Simulation summary

Crystal  Space group  Functional  Remark  Formation energy [eV per atom]
cubic nickel gallium nitride Ni₆Ga₂N  #225  LAK  doubtful: it includes the strain energy of another functional's geometry  -0.1